| Crystal | Symmetry | System | Functional | Remark | Result |
|---|---|---|---|---|---|
| amorphous In-Ga-Zn oxide (In:Ga:Zn = 2:1:3) | - | Zn atom (bonded to 4 O at 1.87 to 2.01 Å), defect-free, quenched sample 7 | LAK on r2SCAN geometries | such values missed their lab check; a learned potential made the glass; the sign means little, as η is near 1 | C_Q(⁶⁷Zn) 15.2 MHz |
| amorphous In-Ga oxide (In:Ga = 1:2) | - | O atom (bonded to 1 In and 2 Ga; 2.25 Å from the defect) at interstitial H (charge +1; as a hydroxyl; nearest metals Ga at 2.4 Å, Ga at 2.5 Å, In at 3.0 Å, Ga at 3.2 Å and Ga at 3.3 Å) | LAK on r2SCAN geometries | such values missed their lab check; a learned potential made the glass; includes a lasting rearrangement of the glass | ¹⁷O C_Q 5.89 MHz |
| dissociation of adsorbed Hf(NH₃)I₄ into adsorbed Hf(NH₃)I₃ and I on the Hf/N-terminated HfN(100) surface | - | - | harmonic transition-state theory on optB88-vdW//rev-vdW-DF2 | the same calculation in rev-vdW-DF2 missed its lab check on barriers | log₁₀ of the forward rate constant kf (s⁻¹) at 200 °C 7.8; log₁₀ of the forward rate constant kf (s⁻¹) at 300 °C 8.6; log₁₀ of the forward rate constant kf (s⁻¹) at 400 °C 9.2; base-10 logarithm of the per-site reverse rate constant in s⁻¹ at 300 °C and unit coverages 11.2 |
| tetragonal ordered AlSb₀.₅As₀.₅ | P4̄m2 | substitutional Rh impurity at the Al site (RhAl), ordered alloy | r2SCAN+rVV10 with HSE06 band edges | - | E_ZPL (electron capture, initial charge +1) 0.99 eV; relaxation energy for electron capture in charge state +1 0.14 eV; avg. phonon energy (e⁻ capture at q = +1) 27 meV; lower bound on the electron–phonon coupling strength (Huang–Rhys S) for electron capture at defect charge +1 5.2; classical activation energy for non-radiative electron capture by a centre of charge +1 1.25 eV; FWHM at 300 K of the luminescence from electron capture by a centre of charge +1 0.21 eV |
| Mg-Hf co-doped wurtzite Al₀.₆₇Sc₀.₃₃N with 4.17% Mg and 4.17% Hf on the cation sites | - | 0 GPa, one Al₂₈Sc₁₆Hf₂Mg₂N₄₈ quasirandom supercell, spatially uniform +P to −P switching through P6_3/mmc | HSE06 on r2SCAN+rVV10 geometries | not checked against measurements; probably an upper bound | energy barrier for polarization reversal 51.9 meV per formula unit |
| amorphous Ga2O3 | - | O atom (bonded to 3 Ga; 3.58 Å from the defect) at an O vacancy (charge +2; the missing O was bonded to 3 Ga; nearest metals Ga at 2.4 Å, Ga at 2.7 Å, Ga at 2.8 Å, Ga at 3.0 Å and Ga at 3.0 Å) | LAK on r2SCAN geometries | such values missed their lab check; a learned potential made the glass | ¹⁷O C_Q 5.00 MHz |
| a 6-atom Co cluster on bare α-MoO3(010) | - | lowest form found, unreacted with the surface | rev-vdW-DF2 | the same calculation in r2SCAN+rVV10 missed its lab check; an atom lies within the surface; may include a change of the surface itself; includes the cost of raising sunken adatoms to the surface | per-atom dissociation energy of the supported cluster into isolated adatoms -0.56 eV; reaction energy for cluster(N) → cluster(N−1) + isolated adatom, all adsorbed -1.16 eV |
| low-cristobalite SiO₂ (101) facet terminated by single silanols at 4.9/nm² | - | C atom (in C8H24GeO2SbSi2; bonded to 3 H and O; one of 2 alike) of the adsorbed product of the step O-Ge(OMe)3* + Sb(SiMe3)3 → O-Ge(OMe)2(Sb(SiMe3)2)* + SiMe3(OMe) (earlier: Ge(OMe)4 binds at O-H and loses OMe as MeOH), coverage = 0.61/nm2 | r2SCAN on r2SCAN+rVV10 geometries | the product may have lower forms | ground-state q_Bader(C) 0.56 e; spread of initial-state C 1s binding-energy shifts over like sites (maximum minus minimum) 0.19 eV |
| cubic OsAl | Pm3̄m | free-standing wire, 0.48 nm across and running along [100],, 4-atom Al₂Os₂ repeat unit | PBEsol on rescaled r2SCAN geometries | - | electronic density of states at the Fermi energy, N(EF) 1.42 states/(eV atom) |
| a Ge dangling bond (backed by three Ge) with added OH near the interface of HfO2 on Ge(001) | - | 0.4 Å into the Ge from interface 1, the upper (001) face of Ge against HfO2 | HSE06 | one site in one model; the site was built around H, so may be tight; a lower structure may be missing; the passivant also bonds to other atoms; includes a wider rearrangement of the stack; not checked against measurements | passivation energy with atoms taken from or released to O₂ and H₂ molecules, EF at mid-gap of Ge (negative exothermic) -2.66 eV; defect passivation energy with H₂O as the reactant and 1/2 H₂ as the byproduct (Fermi energy at the center of the germanium bandgap, negative if exothermic) -0.05 eV |
| diamond-cubic Ge | Fd-3m | Sn on Ge's site next to interstitial Li, at the measured lattice, charge +1, atom: Ge with 3 Ge at 2.43 to 2.47 Å, 1 Li at 2.56 Å and 1 Sn at 2.63 Å, 2.6 Å from the defect | HSE06 ΔSCF on r2SCAN geometries | such values missed their lab check; one k-point can split like atoms by about 0.3 eV | change in germanium 2p binding energy from its perfect-crystal value 0.25 eV |
| Nb(110) slab, initially bare, with S surface coverage of 3.3 atoms per square nanometre | - | reaction S(g) → S(surface), surface area of 0.92 nm² per cell | r2SCAN+rVV10 | this method missed its lab check | average reaction energy from zero to this coverage -6.87 eV |